{"formula": "RhCl(CO)2 adsorbate on Si-terminated RhSi(011) with the MnP structure (lattice axes b < a < c)", "xc": "rev-vdW-DF2", "Rh–Cl bond distance in the adsorbate [angstrom]": 2.63}